formula	symmetry	system	functional	DOS within ~0.2 eV of E_F [states/eV per atom]	⟨v_F⟩ [10⁵ m/s]
hexagonal tantalum phosphide (TaP)	P-6m2	keeping the MoP lattice	WC+SOC	0.164	3.875